{"compound": "C solute at the 52.2° asymmetric (3 -4 0)/(2 -11 10) boundary, Σ75, in FCC Ir", "system": "most stable arrangement found, 5.41 solute atoms per nm²", "method": "LAK + Landauer transport", "remark": "the same calculation in r2SCAN missed its lab check on pure metals' clean boundaries; the solute changed the boundary's structure", "additional specific resistance due to the solute [fΩ m²]": 0.125, "area-normalized resistance [fΩ m²]": 0.741, "mean reflection coefficient for electrons arriving from the (3 -4 0) grain [%]": 59.9, "mean reflection coefficient for electrons arriving from the (2 -11 10) grain [%]": 59.3, "G/A (Landauer) [×10¹⁵ S/m²]": 0.8041}
{"compound": "B-Ta2O5", "system": "interstitial K atom (K_i)", "method": "DD-RSH-CAM", "remark": "this charge state isn't settled", "d_min(K–O), q = +1 [angstrom]": 2.23, "d_min(K–O), q = 0 [angstrom]": 2.23, "d_min(K–O), q = -1 [angstrom]": 2.24}
{"compound": "isolated V⁰–Mn⁰ atom pair", "system": "lowest potential curve found, separated-atom asymptote set to zero", "method": "scalar-relativistic MP2", "remark": "not checked against measurements", "pair interaction energy at an interatomic distance of 0.6 Å [eV]": 525.8, "pair interaction energy at an interatomic distance of 0.7 Å [eV]": 273.0, "pair interaction energy at an interatomic distance of 0.8 Å [eV]": 147.2, "pair interaction energy at an interatomic distance of 0.9 Å [eV]": 80.13}
{"compound": "tetragonal (P42/nmc) phase of Hf0.5Zr0.5O2 doped with Gd on 18.8% of cation sites, with 4.69% of the O sites vacant for charge compensation", "system": "no applied stress, one SQS realization with cell contents Hf13Zr13Gd6O61", "method": "DFT-r2SCAN", "remark": "not checked against measurements; the tetragonal cell is distorted, and is tetragonal only on average; nearer to cubic than to tetragonal", "pseudocubic lattice parameter, shortest axis [angstrom]": 5.155, "intermediate pseudocubic lattice constant [angstrom]": 5.165, "max(apc, bpc, cpc) [angstrom]": 5.166}
{"compound": "the gas-phase reaction cod → cyclo[CCH2CH2CHCHCH2CH2CH] + H", "system": "cod: 1,5-cyclooctadiene", "method": "a collision-limit estimate on CCSD(T)//PBE0-D3(BJ) with Lindemann falloff", "remark": "not checked against measurements", "upper-limit log10 k (k in s⁻¹) at 300 °C with 100 Pa of N2 as bath gas": -22.4}
{"compound": "a-InGaZnO (In:Ga:Zn = 2:1:2)", "system": "In atom (neighbours O at 2.14, 2.21, 2.24, 2.26 and 2.26 Å; nearest metal Zn at 2.95 Å; 4.81 Å from the defect) at an O vacancy holding one H (charge 0; as H on metal; the missing O was bonded to 3 In and 1 Ga; nearest metals Ga at 1.8 Å, In at 2.4 Å, In at 2.5 Å, In at 2.6 Å and Ga at 3.4 Å)", "method": "DFT-r2SCAN", "remark": "not checked against measurements; a learned potential made the glass; it may ionize in a larger cell; this method's Ga and In couplings were 30 to 70% too small in two measured radicals; the isotropic part lacks core polarization; this form is never the stable one in HSE06", "isotropic ¹¹⁵In HFCC [MHz]": 51.5, "principal value of A(¹¹⁵In) with the smallest magnitude [MHz]": 50.8, "¹¹⁵In HFCC (intermediate-magnitude principal component) [MHz]": 50.9, "principal value of A(¹¹⁵In) with the largest magnitude [MHz]": 52.9}
{"compound": "Si–N scission by OH⁻(aq) at Si(OH)2-NH in cyclo-Si(OH)2NH(SiH2NH)3 (Si3N4 cluster model)", "system": "with 3 extra explicit water molecules and 1 M etchant, via an associative route", "method": "PBE0-D3(BJ)/SMD//B3LYP-D4", "remark": "this method missed its lab check; the change with temperature is unreliable; ωB97M-V's Si-N barriers are far below those from measured etch rates", "log10(k_Eyring/s⁻¹) per bond at 80 °C with 1 mol/L etchant": 1.9}
{"compound": "one Al adatom on free-standing monolayer 1H-MoS2 with a 21.8° pentagon/heptagon tilt grain boundary (Mo-Mo bonded)", "method": "r2SCAN+rVV10", "remark": "this method missed its lab check", "maximum binding energy over all sites, relative to the free atom (positive = bound) [eV]": 3.98, "ΔE at the most stable site vs. bulk Al [eV]": -0.25, "lowest-energy-site energy with respect to an adatom on the pristine monolayer [eV]": -2.41}
{"compound": "the reaction SiI3N(CH3)2* → SiI2N(CH3)2* + I* on Si-terminated tetragonal MoSi2(112)", "method": "rev-vdW-DF2", "remark": "this method missed its lab check", "energy barrier for the surface reaction from the adsorbed initial state [eV]": 0.22, "apparent activation energy relative to the gas-phase reactant [eV]": -0.97}
{"compound": "HI* on Al/Ir-terminated IrAl(110)", "method": "detailed balance with unit sticking on optB88-vdW//rev-vdW-DF2", "remark": "the same calculation in rev-vdW-DF2 missed its lab check on binding energies", "log10 of the desorption rate constant in s⁻¹ at 200 °C": 9.1, "log10 of the desorption rate constant in s⁻¹ at 300 °C": 10.0, "log10 of the desorption rate constant in s⁻¹ at 400 °C": 10.7}
{"compound": "Si-Si bond cleavage in Si(SiH3)(OH)2-SiH3 (a cluster model of silicon) by HF in aqueous solution", "system": "with 3 extra explicit water molecules and 1 M etchant, via an associative route", "method": "ωB97M-V/C-PCM//B3LYP-D4", "remark": "this method missed its lab check", "Gibbs free energy of association of the separated reactants into the reactant complex at 25 °C [kJ/mol]": 20.6, "free energy of activation from the separated reactants to the first transition state at 25 °C (Si–F bond formation with 2 hydrogen transfers) [kJ/mol]": 65.3, "Gibbs free energy change for forming the intermediate adduct from the separated reactants at 25 °C [kJ/mol]": 43.3, "ΔG(TS2) vs. separated reactants (Si–Si cleavage, 2 H transfers, 25 °C) [kJ/mol]": 81.0, "free energy of the product complex with respect to the isolated reactants at 25 °C [kJ/mol]": -116.4}
{"compound": "non-crystalline In-Ga oxide of metal composition In:Ga = 1:1", "system": "O atom (neighbours Ga at 1.87 Å (which has 4 O), Ga at 1.91 Å (6 O), In at 2.06 Å (6 O)), defect-free quenched configuration #3, spectral broadening 1 eV, measured ZnO peak used as the energy calibration standard", "method": "r2SCAN with a full core hole", "remark": "such values missed their lab check; a learned potential made the glass", "photon energy at which the O K-edge absorption cross section first reaches 0.25 Mb [eV]": 532.14, "centroid energy of the O K-edge absorption spectrum between 528 and 548 eV [eV]": 539.07, "E_peak (O K-edge XAS, peak 1 of 3) [eV]": 535.0, "O K-edge absorption peak energy (2nd of 3 peaks) [eV]": 539.3, "O K-edge XANES peak position (peak 3 of 3) [eV]": 542.3}
{"compound": "gas-phase ion-pair formation e⁻ + V(O)Me → VO⁺ + CH3⁻ + e⁻", "method": "B2GP-PLYP-D3(BJ)//ωB97X-D3(BJ)", "remark": "not checked against measurements", "reaction threshold energy from thermochemistry at 0 K [eV]": 9.51}
{"compound": "monoclinic (P21/c) HfO2 with Ce on 9.38% of the cation sites", "system": "stress-free, one quasi-random Hf29Ce3O64 cell", "method": "DFT-r2SCAN", "mean strain-clamped static permittivity, electronic plus ionic": 19.1, "minimum principal value of the static relative permittivity tensor at fixed strain": 16.2, "middle eigenvalue of the static dielectric tensor at fixed strain": 19.6, "largest principal low-frequency dielectric constant, clamped (fixed strain)": 21.6}
{"compound": "a-InGaZnO (In:Ga:Zn = 2:1:1)", "system": "In atom (with a share of the trapped electrons; neighbours O at 2.08, 2.17, 2.18 and 2.22 Å; nearest metal Zn at 2.65 Å; 1.86 Å from the defect) at an O vacancy (charge 0; the missing O was bonded to 3 In and 1 Zn; nearest metals Zn at 1.8 Å, In at 1.9 Å, In at 2.1 Å, In at 2.2 Å and In at 3.6 Å)", "method": "r2SCAN ΔSCF", "remark": "not checked against measurements; a learned potential made the glass; includes a lasting rearrangement of the glass", "In 3d BE shift vs. mean In BE of the defect-free film [eV]": -0.45}
{"compound": "Ge(100)-(2×1)-H phase with all dimers doubly occupied as H–Ge–Ge–H", "system": "band of the symmetric Hf-Cl stretch of Cl bonded to Hf (one mode per cell) at the reacting site after the step Ge-H* + HfCl4 → Ge-HfCl3* + HCl, 1.3 nm² supercell", "method": "DFT-PBEsol", "remark": "the product may have lower forms", "mean bond distance of the stretching bonds [angstrom]": 2.299}